First-principles data

* AsSbTe3 in Pnma, #62, I_Te defect (next to 1 As and 2 Sb), 1 in 24: HSE06+D3(BJ) calculated widest gap near the Fermi level 0.309 eV, calculated gap between filled and empty levels 0.000 eV
* hafnium niobium oxide HfNb3O6 in R-3, #148, Br_O defect (3-fold site), 1 in 24: HSE06 calculated widest gap near the Fermi level 0.934 eV, calculated gap between filled and empty levels 0.934 eV, net spin moment of the cell 1 μB, largest spin moment on one atom 0.354 μB